BN (boron nitride) (P6_3/mmc, No. 194) (layered hexagonal structure, (10-10)[-12-10] shear, other stresses relaxed) was studied in r2SCAN+rVV10, where its gap between the layers (at 0% shear strain) equals 3.263 Å and its gap between the layers (at 1.4% shear strain) equals 3.263 Å.